compound & symmetry & system & method & result \\
\hline
TaGeSb & P4/nmm, #129 & (100) surface plane, slab thickness = 11.1 Å & HSE06 & DOS near E$_F$ (about ±0.2 eV) 0.395 states/eV per atom \\
CoNiSi$_4$ & Pmmn, #59 & (100) surface plane, slab thickness = 3.8 Å & LDA & DOS near E$_F$ (about ±0.2 eV) 0.445 states/eV per atom \\
SrCa$_4$Mg & - & film with its surfaces parallel to the (110) planes, ca. 8 Å thick, in the ordered crystal's own setting, outermost Ca sites occupied by Cd & r2SCAN & DOS near E$_F$ (about ±0.2 eV) 0.780 states/eV per atom \\
Pd$_7$InSb$_2$ & I4/mmm, #139 & (100) surface plane, slab thickness = 4.0 Å & HSE06 & DOS near E$_F$ (about ±0.2 eV) 0.340 states/eV per atom \\
CaScNi2Al4 & Amm2 & (010) surface, 8.0 Å film & HISS & DOS near E$_F$ (about ±0.2 eV) 0.464 states/eV per atom \\
Zr$_4$PtGa & I422, #97 & (100) surface plane, slab thickness = 6.7 Å & rev-vdW-DF2 & DOS near E$_F$ (about ±0.2 eV) 0.963 states/eV per atom \\
V$_3$Ru & Cmcm, #63 & (001) surface plane, slab thickness = 4.2 Å & HSE03 & DOS near E$_F$ (about ±0.2 eV) 1.004 states/eV per atom \\
Rh$_2$Pd$_3$ & R$\bar{3}$m, #166 & (0001) surface plane, slab thickness = 11.1 Å & HSE03 & DOS near E$_F$ (about ±0.2 eV) 1.519 states/eV per atom \\
TiTa$_2$Ru$_4$Al & P4/mmm, #123 & (110) surface plane, slab thickness = 10.9 Å & r²SCAN+SOC & DOS near E$_F$ (about ±0.2 eV) 0.438 states/eV per atom \\
TaNbC2 & I41/amd & - & PBEsol & DOS near E$_F$ (about ±0.2 eV) 0.339 states/eV per atom \\
La$_2$PtPd & R$\bar{3}$m, #166 & (11$\bar{2}$0) surface plane, slab thickness = 6.3 Å & HSE06 & DOS near E$_F$ (about ±0.2 eV) 0.502 states/eV per atom \\
Sc$_4$IrCoNi$_2$ & R$\bar{3}$m, #166 & - & PBEsol & DOS near E$_F$ (about ±0.2 eV) 0.609 states/eV per atom; G$_H$ 51.37 GPa; modulus of elasticity (Hill average) 136.9 GPa; elastic stiffness constant C$_{11}$ 212.0 GPa; elastic stiffness constant C$_{12}$ 104.1 GPa; elastic stiffness constant C$_{13}$ 94.05 GPa \\
SrNi$_4$In$_2$ & I4/mcm, #140 & (101) surface plane, slab thickness = 11.0 Å & r2SCAN & DOS near E$_F$ (about ±0.2 eV) 0.807 states/eV per atom \\
Ni$_5$SnAs$_2$ & Immm, #71 & (001) surface plane, slab thickness = 16.7 Å & WC & DOS near E$_F$ (about ±0.2 eV) 0.674 states/eV per atom \\
LaPtAuSi2 & P4/nmm & (100) surface, 8.6 Å film & HSE06 & DOS near E$_F$ (about ±0.2 eV) 0.441 states/eV per atom \\
NiAu$_4$ & I4/m, #87 & (100) surface plane, slab thickness = 9.5 Å & PBEsol & DOS near E$_F$ (about ±0.2 eV) 0.582 states/eV per atom \\